DFT results

Sn2Al3RhLa3 (P-62m) by BLYP → density of states within about 0.2 eV of the Fermi level 0.448 states/eV per atom
NbTa2Ge2 (P4/mbm) by r2SCAN meta-GGA → density of states within about 0.2 eV of the Fermi level 0.577 states/eV per atom
Au2Nb (P6/mmm) by HSE06 hybrid DFT → density of states within about 0.2 eV of the Fermi level 0.215 states/eV per atom, mean Fermi velocity 8.591 10⁵ m/s
In4AgTa5 (P4/mmm), at a pressure of 4 GPa by GGA-PBEsol → density of states within about 0.2 eV of the Fermi level 0.557 states/eV per atom
Hf3InO (Cmcm), +3% biaxial strain in the (001) plane, other dimensions held by r2SCAN meta-GGA → density of states within about 0.2 eV of the Fermi level 0.458 states/eV per atom, energy relative to the unstrained cell 31.69 meV/atom, mean in-plane stress, positive in tension 8.977 GPa
NbTaN (P4/nmm) by optB88-vdW → density of states within about 0.2 eV of the Fermi level 0.588 states/eV per atom
Al3Co2Ce (P6/mmm) by GGA-PBEsol → density of states within about 0.2 eV of the Fermi level 1.349 states/eV per atom, spin polarisation near the Fermi level 5.55 %, largest spin moment on one atom 0.200 μB, shear modulus (Hill average) 60.93 GPa, Young's modulus (Hill average) 157.5 GPa, elastic constant C11 182.4 GPa
PdNi2CoIn2 (Cmmm), on the lattice of PdNi2AgIn2 by vdW-DF-C09 → density of states within about 0.2 eV of the Fermi level 1.248 states/eV per atom, spin polarisation near the Fermi level -64.11 %, largest spin moment on one atom 2.089 μB
Ni4PdPtRu2 (Pmm2), fixed Fe2PtPdNi4 cell by WC → density of states within about 0.2 eV of the Fermi level 1.665 states/eV per atom
hexagonal FeGe (P6/mmm) by DFT-LDA → density of states within about 0.2 eV of the Fermi level 0.890 states/eV per atom, spin polarisation near the Fermi level -63.17 %, largest spin moment on one atom 1.241 μB [measured: ordered moment 1.7 μB (hexagonal, for Fe, neutron diffraction)]
SnAlFe (I4mm), (001) in-plane biaxial strain of +2.25% by PBEsol+SOC → density of states within about 0.2 eV of the Fermi level 0.209 states/eV per atom, largest spin moment on one atom 1.195 μB, largest orbital moment on one atom, in size 0.045 μB
In2CuAg2Pt (P3m1) by optB86b-vdW → density of states within about 0.2 eV of the Fermi level 0.257 states/eV per atom